According to binary-encounter-Bethe (BEB) theory on Hartree-Fock orbitals with an ωB97M-V threshold, gaseous InMe(NHMe) (name: methyl(methylamido)indium) (remark: not checked against measurements) has an electron-impact ionisation rate coefficient for Maxwellian electrons at kT = 2 eV of 7.5e-16 m³/s, an electron-impact ionisation rate coefficient for Maxwellian electrons at kT = 3 eV of 4.2e-15 m³/s, an electron-impact ionisation rate coefficient for Maxwellian electrons at kT = 5 eV of 2.1e-14 m³/s and an electron-impact ionisation rate coefficient for Maxwellian electrons at kT = 10 eV of 9.5e-14 m³/s.
According to binary-encounter-Bethe (BEB) theory on Hartree-Fock orbitals with an ωB97M-V threshold, gaseous GeF(NH2)3 (name: triaminofluorogermane) (remark: not checked against measurements) has an electron-impact ionisation rate coefficient for Maxwellian electrons at kT = 2 eV of 2.5e-16 m³/s, an electron-impact ionisation rate coefficient for Maxwellian electrons at kT = 3 eV of 2e-15 m³/s, an electron-impact ionisation rate coefficient for Maxwellian electrons at kT = 5 eV of 1.3e-14 m³/s and an electron-impact ionisation rate coefficient for Maxwellian electrons at kT = 10 eV of 7.1e-14 m³/s.
According to binary-encounter-Bethe (BEB) theory on Hartree-Fock orbitals with an ωB97M-V threshold, gaseous ZrOI (name: iodooxozirconium) (remark: not checked against measurements; Hartree-Fock's electronic state may differ from DFT's) has an electron-impact ionisation rate coefficient for Maxwellian electrons at kT = 2 eV of 9.4e-16 m³/s, an electron-impact ionisation rate coefficient for Maxwellian electrons at kT = 3 eV of 5.5e-15 m³/s, an electron-impact ionisation rate coefficient for Maxwellian electrons at kT = 5 eV of 2.7e-14 m³/s and an electron-impact ionisation rate coefficient for Maxwellian electrons at kT = 10 eV of 1.1e-13 m³/s.
At the binary-encounter-Bethe (BEB) theory on Hartree-Fock orbitals with an ωB97M-V threshold level, gaseous InH2Cl (name: chlorodihydridoindium) (remark: not checked against measurements) shows an electron-impact ionisation rate coefficient for Maxwellian electrons at kT = 2 eV of 1.8e-16 m³/s, an electron-impact ionisation rate coefficient for Maxwellian electrons at kT = 3 eV of 1.7e-15 m³/s, an electron-impact ionisation rate coefficient for Maxwellian electrons at kT = 5 eV of 1.1e-14 m³/s and an electron-impact ionisation rate coefficient for Maxwellian electrons at kT = 10 eV of 5.9e-14 m³/s.
At the binary-encounter-Bethe (BEB) theory on Hartree-Fock orbitals with an ωB97M-V threshold level, gaseous GaMe3(CO) (name: carbonyltrimethylgallium) (remark: not checked against measurements) shows an electron-impact ionisation rate coefficient for Maxwellian electrons at kT = 2 eV of 3.9e-16 m³/s, an electron-impact ionisation rate coefficient for Maxwellian electrons at kT = 3 eV of 3e-15 m³/s, an electron-impact ionisation rate coefficient for Maxwellian electrons at kT = 5 eV of 1.9e-14 m³/s and an electron-impact ionisation rate coefficient for Maxwellian electrons at kT = 10 eV of 9.9e-14 m³/s.
At the binary-encounter-Bethe (BEB) theory on Hartree-Fock orbitals with an ωB97M-V threshold level, gaseous InF3(C2H4) (name: (ethylene)trifluoroindium) (remark: not checked against measurements) shows an electron-impact ionisation rate coefficient for Maxwellian electrons at kT = 2 eV of 4.1e-17 m³/s, an electron-impact ionisation rate coefficient for Maxwellian electrons at kT = 3 eV of 5.8e-16 m³/s, an electron-impact ionisation rate coefficient for Maxwellian electrons at kT = 5 eV of 6e-15 m³/s and an electron-impact ionisation rate coefficient for Maxwellian electrons at kT = 10 eV of 4.6e-14 m³/s.
At the binary-encounter-Bethe (BEB) theory on Hartree-Fock orbitals with an ωB97M-V threshold level, gaseous ReF5 (name: rhenium pentafluoride) (remark: not checked against measurements; Hartree-Fock's electronic state may differ from DFT's) shows an electron-impact ionisation rate coefficient for Maxwellian electrons at kT = 2 eV of 3.9e-17 m³/s, an electron-impact ionisation rate coefficient for Maxwellian electrons at kT = 3 eV of 4e-16 m³/s, an electron-impact ionisation rate coefficient for Maxwellian electrons at kT = 5 eV of 3.8e-15 m³/s and an electron-impact ionisation rate coefficient for Maxwellian electrons at kT = 10 eV of 3.1e-14 m³/s.
According to binary-encounter-Bethe (BEB) theory on Hartree-Fock orbitals with an ωB97M-V threshold, gaseous IrF4 (name: iridium tetrafluoride) (remark: not checked against measurements; Hartree-Fock's electronic state may differ from DFT's) has an electron-impact ionisation rate coefficient for Maxwellian electrons at kT = 2 eV of 1.3e-17 m³/s, an electron-impact ionisation rate coefficient for Maxwellian electrons at kT = 3 eV of 2.2e-16 m³/s, an electron-impact ionisation rate coefficient for Maxwellian electrons at kT = 5 eV of 2.9e-15 m³/s and an electron-impact ionisation rate coefficient for Maxwellian electrons at kT = 10 eV of 2.7e-14 m³/s.
At the binary-encounter-Bethe (BEB) theory on Hartree-Fock orbitals with an ωB97M-V threshold level, gaseous NF2 (name: nitrogen difluoride) (remark: not checked against measurements) shows an electron-impact ionisation rate coefficient for Maxwellian electrons at kT = 2 eV of 1.1e-17 m³/s, an electron-impact ionisation rate coefficient for Maxwellian electrons at kT = 3 eV of 1.4e-16 m³/s, an electron-impact ionisation rate coefficient for Maxwellian electrons at kT = 5 eV of 1.5e-15 m³/s and an electron-impact ionisation rate coefficient for Maxwellian electrons at kT = 10 eV of 1.2e-14 m³/s.
At the binary-encounter-Bethe (BEB) theory on Hartree-Fock orbitals with an ωB97M-V threshold level, gaseous MoOFCl (name: chlorofluorooxomolybdenum) (remark: not checked against measurements; Hartree-Fock's electronic state may differ from DFT's) shows an electron-impact ionisation rate coefficient for Maxwellian electrons at kT = 2 eV of 1.1e-16 m³/s, an electron-impact ionisation rate coefficient for Maxwellian electrons at kT = 3 eV of 1.1e-15 m³/s, an electron-impact ionisation rate coefficient for Maxwellian electrons at kT = 5 eV of 8.5e-15 m³/s and an electron-impact ionisation rate coefficient for Maxwellian electrons at kT = 10 eV of 5.1e-14 m³/s.
At the binary-encounter-Bethe (BEB) theory on Hartree-Fock orbitals with an ωB97M-V threshold level, gaseous CFClI2 (name: chlorofluorodiiodomethane) (remark: not checked against measurements) shows an electron-impact ionisation rate coefficient for Maxwellian electrons at kT = 2 eV of 5.5e-16 m³/s, an electron-impact ionisation rate coefficient for Maxwellian electrons at kT = 3 eV of 4.2e-15 m³/s, an electron-impact ionisation rate coefficient for Maxwellian electrons at kT = 5 eV of 2.5e-14 m³/s and an electron-impact ionisation rate coefficient for Maxwellian electrons at kT = 10 eV of 1.2e-13 m³/s.
According to binary-encounter-Bethe (BEB) theory on Hartree-Fock orbitals with an ωB97M-V threshold, gaseous IrMeF (name: fluoro(methyl)iridium) (remark: not checked against measurements; Hartree-Fock's electronic state may differ from DFT's; a ground state's spin is unsure) has an electron-impact ionisation rate coefficient for Maxwellian electrons at kT = 2 eV of 2.7e-16 m³/s, an electron-impact ionisation rate coefficient for Maxwellian electrons at kT = 3 eV of 2e-15 m³/s, an electron-impact ionisation rate coefficient for Maxwellian electrons at kT = 5 eV of 1.2e-14 m³/s and an electron-impact ionisation rate coefficient for Maxwellian electrons at kT = 10 eV of 6.3e-14 m³/s.